DFT results

crystal & symmetry & case & theory & static frequency of the lowest optical mode at Γ at 300 K by SCPH in a learned potential [cm⁻¹] \\
\hline
rhombohedral MoO₃ & R3c & temperature: 300 & PET-MAD, anharmonic (SCPH), static frequency at 300 K, on a structure that the potential relaxed and DFT didn't & 90 \\